## Cr1 Pt5 (space group P-62m, hexagonal)
r2SCAN-L results
remark: doubtful: it includes the strain energy of another functional's geometry
heat of formation: -0.10 eV atom⁻¹

## Cd1 Cu2 Ge1 S2 Se2 (space group C2, monoclinic), Hg at the Cd position (Hg_Cd), 1 in 4
DFT-LDA results
calculated occupied-unoccupied gap: 0.049 eV

## Ta6RhPt5 (space group Immm), (001) surface, 17.8 Å film
r2SCAN+SOC results
work function: 4.52 eV

## (0001)-oriented Au3 Bi1 Sn3 surface (space group R-3, rhombohedral), 12.1 Å film
TM results
remark: doubtful: it includes the strain energy of another functional's geometry
specific surface energy: 0.51 J/m2

## F8 Sn2 Zr1 (space group C2/m, monoclinic), Bi at the Sn position (Bi_Sn), 1 in 6
BEEF-vdW results
remark: doubtful: differences from other cells or methods may come from unequal k-meshes, smearings or other settings
largest on-site spin moment: 0.477 μ_B

## Ta2VMn3 (space group P63/mmc)
r2SCAN meta-GGA results
remark: doubtful
heat of formation: -0.12 eV atom⁻¹

## Au1 Fe1 Sb4 (space group P21/c, monoclinic)
DFT (PBEsol) results
heat of formation: -0.07 eV atom⁻¹

## (10-10)-oriented Au1 Cu1 Pd6 Sn4 surface (space group P-3m1, trigonal), 3.9 Å film
DFT (PBEsol) results
work function: 4.51 eV

## (010)-oriented Ca6 Se1 Te5 surface (space group C2/m, monoclinic), 19.8 Å film
r2SCAN+D3(BJ)-ATM+SOC results
remark: doubtful: it includes the strain energy of another functional's geometry
specific surface energy: 0.77 J/m2

## Ca1 O4 Sn2 (space group Imma, orthorhombic), As at the Sn position (As_Sn) (2-fold site), 25% As
HSE06 hybrid DFT results
lattice parameter a: 6.131 Å
lattice parameter b: 7.642 Å
lattice constant c: 9.533 Å
mean dopant–neighbour distance over the 2 closest atoms: 1.805 Å
change in average atomic volume: 3.370 %

## (0001)-oriented In3 Ti4 surface (space group P63/m, hexagonal), 11.8 Å film
r2SCAN+D3(BJ)-ATM results
calculated band gap: 0.00 eV

## Au2 Pd5 Zn2 (space group C2/m, monoclinic)
PET-OMAD-S (machine-learned potential) results
volume per atom: 14.8 Å³/atom

## (110)-oriented Al1 Cu1 Rh2 surface (space group Fm-3m, cubic), 8.3 Å film
DFT (PBEsol) results
work function: 4.98 eV

## Mo1 Pt2 Se8 V1 (space group P2, monoclinic), sheet, 2 layers
r2SCAN+rVV10 results
energy of cleavage: 0.41 J/m2

## (001)-oriented Co1 P1 Se1 surface (space group P213, cubic), 11.0 Å film
DFT-LDA results
remark: doubtful: the gap is so narrow that the bands may be crossed or inverted
calculated band gap: 0.09 eV

## (11-20)-oriented C4 Hf1 Nb2 Ta1 surface (space group R3m, rhombohedral), 6.3 Å film
DFT (PBEsol) results
calculated band gap: 0.00 eV